Calculated properties

a mean-field microkinetic model on r²SCAN+rVV10//rev-vdW-DF2 (worse than guessing on published processes) gives thermal ALD of Ru on Ru(0001) from Ru(chd)(CO)3, then chd (doses: 10 Pa for 2 s then 100 Pa for 10 s, with 5 s purges, chd: 1,3-cyclohexadiene) (remark: this model missed its lab check; the model has no sink for the precursor's carbon, so any that stays limits growth; unlimited, CVD-like growth from an endless supply of gas, with solid C favoured) a net Ru deposition per ALD cycle at 300 °C of 360 atoms/nm².

PBEsol on HSE06 geometries gives a manganese-on-titanium substitution (Mn_Ti) in tetragonal TiSrO₃ (charge -2, spin 5/2, about Ci symmetry, nucleus: Ti with 6 O at 1.81 to 2.03 Å, 3.88 Å from the atom with the most spin, mean of 4 alike) (remark: not checked against measurements; some of the distortion may be the host's own) a quadrupole coupling constant eQV_zz/h for titanium-47 of -23.1 MHz.

hybrid DFT (HSE06) gives interstitial vanadium diffusion in c-BN (path: the lowest for long-range travel, charge +2) (remark: a change of spin could lower the barrier; a rival form or path lies close; not checked against measurements) a lowest principal component of the activation elastic dipole tensor, transition state minus the orientation average of the ground state (positive if the crystal expands) of -14.1 eV, an intermediate principal value of the saddle-point elastic dipole tensor relative to the orientation-averaged ground state (positive = expansive) of -1.4 eV and a ΔP_max, largest principal elastic dipole of the transition state after subtracting the orientation-averaged ground-state dipole (positive for dilatation of the crystal) of 5.2 eV.

harmonic transition-state theory on RPBE//rev-vdW-DF2 predicts that CH₃OH* → CH₃* + OH* on Mo(110) precovered with 8.0 O atoms/nm² (1.12 nm² cell) (remark: any barrier to entering the layer is left out) has a log10 of the reactive sticking coefficient at 300 °C, neglecting site blocking by the layer of -10.7.

RPBE on r²SCAN geometries predicts that dissolved Cu in Ni2Al3 (space group P-3m1) (rich limits set by the pure elements or spontaneous vacancies, ignoring other compounds) (remark: the same calculation in r2SCAN missed its lab check; this route is in doubt) has an activation energy for Al-vacancy-mediated diffusion at equilibrium under Ni-rich conditions, referenced to the most stable site of 2.67 eV and an activation energy for Al-vacancy-mediated diffusion at equilibrium under Al-rich conditions, referenced to the most stable site of 5.56 eV.

ωB97M(2) with measured sublimation enthalpies predicts that the reaction 3 WOF4(g) + 3/4 (CH3)3CNH2(g) → W(s) + 2 WF6(g) + 3 CO(g) + 33/8 H2(g) + 3/8 N2(g) (remark: the same calculation in ωB97M-V missed its lab check) has a reaction enthalpy at 298 K of 6.33 eV.

LAK on r²SCAN geometries gives an O atom (bonded to 1 In, 2 Ga and 1 Zn; 3.20 Å from the defect) at interstitial H (charge -1; as a hydroxyl; nearest metals Ga at 2.5 Å, Ga at 2.6 Å, In at 2.8 Å, Ga at 2.8 Å and Ga at 3.6 Å) in amorphous mixed oxide of indium, gallium and zinc in the atomic proportions 1:4:1 (remark: such values missed their lab check; a learned potential made the glass; metals trap two of the electrons, and in HSE06 such forms are almost never as stable as charge +1) a ¹⁷O QCC (C_Q) of -1.89 MHz.

harmonic transition-state theory on rev-vdW-DF2 gives the reaction SiH2I2* → SiH2I* + I* on Ni-terminated δ-Ni2Si(100) (axes b < a < c) precovered with 5.7 I per nm² (1.05 nm² cell) (remark: this method missed its lab check on clean surfaces' barriers; a lower path, on which other bonds change too, may exist) a log10 of the reactive sticking coefficient at 300 °C, neglecting site blocking by the layer of -2.9.

r²SCAN+rVV10 predicts that a Si atom (in C2H7Si; bonded to H and 2 C, and to N of the surface) of reacted SiHMe3 (split into C2H7Si (on N) and CH3 (on Ga)) on clean GaN(10-10) (coverage 1.01 per nm²) (remark: other products may be lower) has a length of the Si–H bond of 1.58 Å, a minimum Si–C bond length of 1.85 Å, a largest bonded Si–C distance of 1.86 Å, a Si(adsorbate)-N(surface) bond distance of 1.74 Å and a perpendicular height above the outermost heavy atom of the adsorbate-free substrate of 1.7 Å.

rev-vdW-DF2 gives the reaction CH3C(O)2CHC(CH)O* + O* → CH3C(O)2CHC(C)O* + OH* on Rh(100) (remark: not checked against measurements) a reaction energy at infinite separation of the adsorbed species of -0.07 eV.

DD-r²SCAN predicts that a carbon-on-silicon substitution next to a fluorine-on-oxygen substitution (C_Si–F_O) in α-quartz SiO₂ (net spin 1 μB at charge 0 and 0 μB at charge -1, in a metastable form at charge -1) (remark: it has rearranged away from the named sites) has a mass-weighted lattice relaxation ΔQ between the 0 and -1 charge states of 2.35 amu^½ Å and a max. atomic displacement, 0/-1 of 0.26 Å.

HSE06 on r²SCAN geometries predicts that an excess Nb atom in non-crystalline Si₃N₄ (charge 0, mean over cells' lowest sites) (remark: not checked against measurements; a learned potential made the glass; the guest binds to a flaw of the glass in some cells) has a formation energy with μ_Nb set to the energy of an isolated Nb atom of -4.99 eV.

PBEsol on rescaled r²SCAN geometries predicts that cleavage through a sheet of S on Ir sites in the (111) plane of Ir (space group Fm-3m) (3.91 S per nm² or 1 per 4 primitive cells of the plane, neutral cell, cut between atomic planes 2.22 Å apart) (remark: not checked against measurements) has a change in unrelaxed cleavage energy per S atom with respect to the pristine crystal of -1.58 eV, a maximum traction under rigid separation (estimated at the r2SCAN peak-traction opening) of 35.6 GPa and a peak traction change Δσ_max/σ_max,0 relative to the pure crystal (estimated at the r²SCAN peak opening) of -20.4 %.

r²SCAN+rVV10 on rev-vdW-DF2 geometries gives an ordered monolayer of the phosphonic acid C7H9O3P (R-PO(OH)2 → RPO3H* + H*, R = benzyl, H* on a surface anion) on bare monoclinic HfO2(001) (2.53 molecules per nm², 2 per cell) (remark: this kind of calculation missed its lab check; such changes were mostly too negative; the surface may rebuild to a lower form; protons moved, so the layer isn't quite the equation's product; includes a rearrangement of the surface) a work function shift relative to the uncoated surface, from the vacuum potential step in the absence of band bending of -1.83 eV.

HSE06 on r²SCAN geometries gives 1.56 at.% Ti-substituted Ge (Fd-3m, impurity density 6.8×10²⁰ cm⁻³) (periodic array of neutral dopants, at the undoped r2SCAN lattice, no spin-orbit coupling, conduction band edge taken at L) (remark: not checked against measurements; other states lie between the host-like edges) a theoretical occupied–unoccupied gap of the doped cell on the sampled k-grid of 0.862 eV.

DFT (r2SCAN) predicts that gallium vacancy near the heterointerface of pseudomorphic In₀.₅Ga₀.₅As grown on InP(001) (5.2 Å into the In0.5Ga0.5As from interface 1, at a site bonded to 4 As) (remark: one site in one model; the defect moves or rebonds away from this site; a broken-symmetry spin state; the same calculation in HSE06 missed its lab check) has an effective electron correlation energy, U_eff, of the defect in charge state -1 of -0.09 eV.